Calculations on tetragonal FeSc(AsO$_{4}$)$_{2}$ (I-4m2) with r2SCAN+U yield a √⟨u²⟩ per Cartesian component for Fe at 0 K of 0.044 Å, a √⟨u²⟩ per Cartesian component for Sc at 0 K of 0.040 Å, a √⟨u²⟩ per Cartesian component for As at 0 K of 0.033 Å and a √⟨u²⟩ per Cartesian component for O at 0 K of 0.059 Å. With r²SCAN, we obtain for cubic TaCr$_{2}$ (Fd-3m) a √⟨u²⟩ per Cartesian component for Ta at 298 K of 0.059 Å and a √⟨u²⟩ per Cartesian component for Cr at 298 K of 0.060 Å.